According to HSE06, NbIrCo2 (space group P4/mmm) (+0.8% (110) biaxial strain) (remark: without LO-TO splitting) has a highest zone-center phonon of 261 cm-1. At the rVV10 level, YTiO (space group P4/nmm) (remark: without LO-TO splitting) shows a highest zone-center phonon of 342 cm-1. According to PBEsol, silver lanthanum molybdate (space group I-4) (-1.5% (001) biaxial strain) (remark: without LO-TO splitting) has a highest zone-center phonon of 874 cm-1. At the SevenNet-0 (machine-learned potential) level, Ag2CdSiO4 (space group I-42m) (at the lattice parameters of Ag2ZnSiO4) (remark: without LO-TO splitting) shows a highest zone-center phonon of 928 cm-1. According to HSE06, YNiHgSi2 (space group I-4m2) (remark: without LO-TO splitting) has a highest zone-center phonon of 475 cm-1. According to r2SCAN, Sb4AlNAs4 (space group I-4) (-1% [110] uniaxial strain) (remark: without LO-TO splitting) has a highest zone-center phonon of 392 cm-1. At the HSE06 level, HfNbInAl (space group P4mm) (remark: without LO-TO splitting) shows a highest zone-center phonon of 328 cm-1. According to PET-OMat-S (machine-learned potential), MnCoZn4 (space group P4/mmm) (-1% uniaxial strain along [100]) (remark: without LO-TO splitting) has a highest zone-center phonon of 237 cm-1.